{"compound": "As₂Se₃ in the amorphous state", "system": "reaction As-As + H2O → As-OH + H-As of one molecule with one As-As bond, at one 2.48 Å bond picked as typical, with the attacked As bonded to 2 Se and 1 As, and the leaving As to 2 Se and 1 As at angles of 87° and 88° to the bond, in the product", "method": "r²SCAN+rVV10", "remark": "a learned potential made the glass", "Bader atomic charge Q of the attacked arsenic centre [e]": 0.95, "leaving As Bader charge [e]": 0.58, "AIM charge on the oxygen atom from the reactant molecule [e]": -1.21, "transferred-H Bader charge [e]": -0.23}